When CaBe2Ge2-type Pd2SrSb2 is calculated with r2SCAN, the solar absorptance αs (flat surface) is 39 %, the Q_LSP (−ε′/ε″) at 633 nm is 0.87, the reflectance at 633 nm is 62 % and the T_vis (daylight, 10 nm thick film) is 57 %.
When Ti3N3IF2 (Pmmm) is calculated with r2SCAN, the solar absorptance αs (flat surface) is 57 %, the Q_LSP (−ε′/ε″) at 633 nm is 0.00, the reflectance at 633 nm is 38 % and the T_vis (daylight, 10 nm thick film) is 69 %.
When CaAlSi (P-6m2) is calculated with r2SCAN, the solar absorptance αs (flat surface) is 56 %, the Q_LSP (−ε′/ε″) at 300 nm is 0.49, the reflectance at 300 nm is 55 % and the T_vis (daylight, 10 nm thick film) is 41 %.
We ran r2SCAN on SnIn2Sr (P4/mmm) and found that its solar absorptance αs (flat surface) is 20 %, its Q_LSP (−ε′/ε″) at 300 nm is 1.16, its reflectance at 300 nm is 58 % and its T_vis (daylight, 10 nm thick film) is 25 %.
When delta′-NbN (P63/mmc) is calculated with r2SCAN, the solar absorptance αs (flat surface) is 56 % and the T_vis (daylight, 200 nm thick film) is 0.0 %.
When AlGaSr (Pnma) is calculated with r2SCAN, the solar absorptance αs (flat surface) is 43 %, the Q_LSP (−ε′/ε″) at 300 nm is 1.16, the reflectance at 300 nm is 67 % and the T_vis (daylight, 10 nm thick film) is 13 %.
We ran r2SCAN on Cu2RhZr (I4/mmm) and found that its solar absorptance αs (flat surface) is 48 %, its Q_LSP (−ε′/ε″) at 250 nm is 0.42, its reflectance at 250 nm is 52 %, its T_vis (daylight, 10 nm thick film) is 16 %, its variation of reflectance R with polarisation at 250 nm is 9 points and its ωp,mid/ωp,max (principal values) is 1.
We ran r2SCAN on TaSc3C2 (R-3m) and found that its solar absorptance αs (flat surface) is 50 %, its Q_LSP (−ε′/ε″) at 633 nm is 0.00, its reflectance at 633 nm is 48 %, its T_vis (daylight, 10 nm thick film) is 36 %, its variation of reflectance R with polarisation at 633 nm is 9 points and its ωp,mid/ωp,max (principal values) is 1.
When AgPt5P (P4/mmm) is calculated with r2SCAN, the solar absorptance αs (flat surface) is 34 %, the Q_LSP (−ε′/ε″) at 633 nm is 0.43, the reflectance at 633 nm is 67 %, the T_vis (daylight, 10 nm thick film) is 21 %, the variation of reflectance R with polarisation at 633 nm is 6 points and the imaginary part of the interband dielectric function averaged over 800–2500 nm is 39.0.
When Mg17Ba2 (R-3m) is calculated with r2SCAN, the solar absorptance αs (flat surface) is 23 %, the Q_LSP (−ε′/ε″) at 350 nm is 2.31, the reflectance at 350 nm is 77 %, the T_vis (daylight, 10 nm thick film) is 25 %, the variation of reflectance R with polarisation at 350 nm is 0 points and the ωp,mid/ωp,max (principal values) is 0.88.
When RhK3As (P4/nmm) is calculated with r2SCAN, the solar absorptance αs (flat surface) is 46 %, the Q_LSP (−ε′/ε″) at 633 nm is 0.11, the reflectance at 633 nm is 31 %, the T_vis (daylight, 10 nm thick film) is 70 %, the variation of reflectance R with polarisation at 633 nm is 28 points and the imaginary part of the interband dielectric function averaged over 800–2500 nm is 8.5.
When Pb3Sr2 (P4/mbm) is calculated with r2SCAN, the solar absorptance αs (flat surface) is 45 %, the Q_LSP (−ε′/ε″) at 633 nm is 0.21, the reflectance at 633 nm is 55 % and the T_vis (daylight, 10 nm thick film) is 32 %.
We ran r2SCAN on ZrSiS (P4/nmm) and found that its solar absorptance αs (flat surface) is 54 %, its Q_LSP (−ε′/ε″) at 633 nm is 0.00, its reflectance at 633 nm is 44 %, its T_vis (daylight, 10 nm thick film) is 29 %, its variation of reflectance R with polarisation at 633 nm is 1 points and its ωp,mid/ωp,max (principal values) is 1.
When PtLiSb (F-43m) is calculated with r2SCAN, the solar absorptance αs (flat surface) is 23 %, the Q_LSP (−ε′/ε″) at 633 nm is 3.37, the reflectance at 633 nm is 86 %, the T_vis (daylight, 10 nm thick film) is 62 %, the variation of reflectance R with polarisation at 633 nm is 0 points and the imaginary part of the interband dielectric function averaged over 800–2500 nm is 17.7.
We ran r2SCAN on VCrB2 (Amm2) and found that its solar absorptance αs (flat surface) is 42 %, its Q_LSP (−ε′/ε″) at 633 nm is 0.01, its reflectance at 633 nm is 56 %, its variation of reflectance R with polarisation at 633 nm is 3 points and its ωp,mid/ωp,max (principal values) is 0.98.
When MgZrOs2 (Fm-3m) is calculated with r2SCAN+rVV10, the solar absorptance αs (flat surface) is 37 %, the Q_LSP (−ε′/ε″) at 633 nm is 0.42, the reflectance at 633 nm is 46 %, the T_vis (daylight, 10 nm thick film) is 39 %, the variation of reflectance R with polarisation at 633 nm is 0 points and the imaginary part of the interband dielectric function averaged over 800–2500 nm is 38.1.